Calculated properties

| Compound | Space group | Theory | Exfoliation energy [meV/Å^2] |
|---|---|---|---|
| BiSbTeSe2 | R3m | r²SCAN+rVV10 | 20.5 |
| Pd5BiSe2 | I4/mmm | vdW-DF3-opt2 | 30.2 |